DFT results

Calculations on Pt2RuPa in P4/mmm with r2SCAN yield a resistivity times mean free path along worst axis of 12.1 ×10⁻¹⁶ Ω m².

Calculations on W3Ta4Ti4 in C2/m with r2SCAN yield a resistivity times mean free path along worst axis of 23.1 ×10⁻¹⁶ Ω m².